Computed values

According to r2SCAN+rVV10, the (111) surface plane of Ag$_2$In$_2$SiS$_6$ (#9) has a specific surface energy of 0.52 J/m^2.